Crystal & Symmetry & Theory & Product of resistivity and electron mean free path in the ab plane [10⁻¹⁶ Ω m²] & c-axis resistivity–mean free path product [10⁻¹⁶ Ω m²] \\
\hline
Zr2Sn & I4/mmm, No. 139 & DFT (r2SCAN) & 43.44 & 21.33 \\